DFT results

With DFT-r2SCAN, we obtain for BiTl<sub>2</sub>LaSe<sub>4</sub> in P2/m a hole effective mass (harmonic mean over directions) of 0.390 m0, a VRH shear modulus G of 20.27 GPa, an E<sub>Hill</sub> of 51.87 GPa, a Hill-averaged Poisson ratio of 0.280, a longitudinal wave velocity of the polycrystalline aggregate of 3.052 km s⁻¹ and a polycrystalline transverse sound velocity of 1.688 km s⁻¹.
Calculations on the TeSe<sub>5</sub> (100) surface in C2 (10.5 Å thick layer) with rev-vdW-DF2 yield an E<sub>vac</sub> − E<sub>VBM</sub> of 5.9 eV.
Calculations on RuCo3 in P-6m2 with DFT-PBEsol yield an E<sub>f</sub> of 0.1 eV atom⁻¹.
Calculations on an indium-on-magnesium substitution in BiMg<sub>2</sub>Li<sub>2</sub>As in P-4m2 (substituted fraction x = 1/8) with DFT-r2SCAN yield a substitution energy of 1.5 eV.
With DFT-PBEsol, we obtain for MgSc5 in P-6m2 a density of electronic states g(E) within roughly 0.4 eV on either side of the Fermi level of 1.616 states/eV per atom.
With rev-vdW-DF2, we obtain for a neutral zirconium vacancy in ZrBaP<sub>2</sub> in R-3m (cell size N<sub>atoms</sub> = 28) (remark: doubtful: the average over energy may be far from the value at the Fermi level itself, and can even change the other way) a density of electronic states g(E) within roughly 0.4 eV on either side of the Fermi level of 0.509 states/eV per atom.
With N12, we obtain for a neutral iron vacancy (site 3 of 6) in CoFe<sub>14</sub>Mn in Cmmm (cell size N<sub>atoms</sub> = 32) a density of electronic states g(E) within roughly 0.4 eV on either side of the Fermi level of 1.108 states/eV per atom, a degree of spin polarisation around E<sub>F</sub> of 21.02 %, a net magnetic moment of the simulation cell (spin only) of 63.91 μ_B and a maximum site-projected spin moment of 2.251 μ_B.
Calculations on the ordered Hg<sub>0.25</sub>Zn<sub>0.75</sub>S<sub>0.25</sub>Te<sub>0.75</sub> (010) surface in Amm2 (21.2 Å thick layer) with r2SCAN+rVV10 yield an E<sub>vac</sub> − E<sub>VBM</sub> of 5.4 eV.
With HSE03, we obtain for a beryllium-on-platinum substitution in Cu3Au-type SnPt<sub>3</sub> (x_Be = 16.7%) a density of electronic states g(E) within roughly 0.4 eV on either side of the Fermi level of 0.349 states/eV per atom.
With DFT-PBEsol, we obtain for IrBaP in Cmce (remark: without LO-TO splitting) a highest phonon wavenumber at q = 0 (without LO–TO splitting) of 537 cm^-1.
With vdW-DF, we obtain for a neutral tin vacancy (site 2 of 2) in Sn<sub>2</sub>Cd<sub>2</sub>MgSe<sub>5</sub> in Cm (cell size N<sub>atoms</sub> = 30) a density of electronic states g(E) within roughly 0.4 eV on either side of the Fermi level of 0.246 states/eV per atom.
Calculations on Cu<sub>3</sub>Ni<sub>2</sub>Sc<sub>3</sub> in P-62m with DFT-PBEsol yield a density of electronic states g(E) within roughly 0.4 eV on either side of the Fermi level of 0.715 states/eV per atom.
With vdW-DF2, we obtain for Sc3AsTe3 in P21/m a density of electronic states g(E) within roughly 0.4 eV on either side of the Fermi level of 0.219 states/eV per atom.
Calculations on the InAg<sub>2</sub>BaSe<sub>4</sub> (100) surface in I-42m (7.2 Å thick layer) with DFT-PBEsol yield a surface formation energy of 0.4 J/m2.
With DFT-PBEsol, we obtain for Cl substituting for S (site 2 of 3) in V2S3 in P-1 (1 in 18) a density of electronic states g(E) within roughly 0.4 eV on either side of the Fermi level of 0.607 states/eV per atom, a degree of spin polarisation around E<sub>F</sub> of 11.95 %, a net magnetic moment of the simulation cell (spin only) of 6.364 μ_B and a maximum site-projected spin moment of 1.564 μ_B.
Calculations on Cl substituting for Se (next to 1 Mn, 1 Nb and 2 V) in NbVMnSe4 in P1 (1 in 16) with DFT-PBEsol yield an a-axis length of 6.789 Å, a unit cell dimension b of 6.927 Å, a unit-cell parameter c of 7.034 Å, an average distance from the dopant site to its 4 nearest neighbors of 2.483 Å and a lattice volume change on a per-atom basis of 0.072 %.
Calculations on a neutral nickel vacancy (next to 4 Fe and 8 Ni) in Ni<sub>5</sub>Co<sub>4</sub>Fe<sub>4</sub> in I4/m (cell size N<sub>atoms</sub> = 26) with PBEsol+DMFT yield a long-time d-shell moment in the paramagnet (maximum over sites) of 2.507 μ_B and a maximum instantaneous local moment of a d shell of 2.745 μ_B.
With DFT-r2SCAN, we obtain for a neutral lanthanum vacancy (14-fold site) in AgLa<sub>6</sub>Mg<sub>5</sub> in Cmmm (cell size N<sub>atoms</sub> = 36) a density of electronic states g(E) within roughly 0.4 eV on either side of the Fermi level of 1.011 states/eV per atom.
With DFT-r2SCAN, we obtain for a cobalt-on-ruthenium substitution in Ir<sub>3</sub>Ru in P6<sub>3</sub>/mmc (substituted fraction x = 1/6) a substitution energy of 0.0 eV.
Calculations on a silicon-on-aluminum substitution (site 1 of 2) in ordered In<sub>0.375</sub>Ga<sub>0.375</sub>Al<sub>0.25</sub>As in Cm (substituted fraction x = 1/6) with DFT-HSE06 yield a calculated widest band gap in the vicinity of the Fermi level of 0.561 eV and a calculated energy of the lowest unoccupied state relative to the highest occupied state of 0.000 eV.
Calculations on AlZr<sub>4</sub>N<sub>3</sub> in P6<sub>3</sub>/mmc with DFT-r2SCAN yield an a-axis length of 3.239 Å and a unit-cell parameter c of 25.04 Å.
With B3PW91, we obtain for an aluminum-on-indium substitution in 3R-InAgO<sub>2</sub> (substituted fraction x = 1/7) a calculated widest band gap in the vicinity of the Fermi level of 2.112 eV and a calculated energy of the lowest unoccupied state relative to the highest occupied state of 2.112 eV. Experiment gives undoped InAgO2 (α, delafossite, R-3m) a band gap of 1.92 eV.
Calculations on Li2HgSnS3Te in Cm with SG4 yield an average electron effective mass of 0.17 m0.
With DFT-HSE06, we obtain for rock-salt PbSe in Fm-3m an a-axis length of 6.176 Å. Experimentally, it has a = 6.127 Å (NaCl type, 300 K).
With DFT-r2SCAN, we obtain for the SnPd (110) surface in Pnma (9.9 Å thick layer) an average nearest-neighbor distance of 2.638 Å, a separation of the film's two opposite outermost atomic planes of 9.160 Å and a minimum atomic pair distance r<sub>min</sub> of 2.581 Å.
Calculations on a sodium-on-silver substitution in Ag<sub>3</sub>SO<sub>4</sub>F in P-43m (substituted fraction x = 1/12) with DFT-r2SCAN yield a substitution energy of -3.5 eV.
With HISS, we obtain for the Sn<sub>3</sub>Co<sub>2</sub> (0001) surface in P6<sub>3</sub>/mmc (6.3 Å thick layer) a calculated E<sub>gap</sub> of 0.0 eV.
With DFT-PBEsol, we obtain for Sn<sub>3</sub>Sr<sub>2</sub>O<sub>8</sub> in C2/m a volume per atom of 15 Å³/atom.
With SevenNet-l3i5 (machine-learned potential), we obtain for a zinc-on-gold substitution (next to 6 Ag and 6 Au) in Ag<sub>2</sub>Au<sub>7</sub> in P-31m (substituted fraction x = 1/21) a substitution energy of -0.3 eV.
Calculations on a sulfur-on-selenium substitution in Zn<sub>2</sub>OSe in I-42d (substituted fraction x = 1/8) with DFT-r2SCAN yield an a-axis length of 5.082 Å, a unit-cell parameter c of 10.11 Å, an average distance from the dopant site to its 4 nearest neighbors of 2.354 Å and a lattice volume change on a per-atom basis of -0.947 %.
With DFT-r2SCAN, we obtain for Na substituting for Ag (site 1 of 2) in Ag3BiSe4 in I-42m (1 in 12) an a-axis length of 6.192 Å, a unit-cell parameter c of 11.97 Å, an average distance from the dopant site to its 4 nearest neighbors of 2.827 Å and a lattice volume change on a per-atom basis of 1.247 %.
With DFT-HSE06, we obtain for the Sn<sub>3</sub>CdSe<sub>4</sub> (10-10) surface in R-3m (6.0 Å thick layer) a conduction band minimum below the vacuum level of 4.6 eV.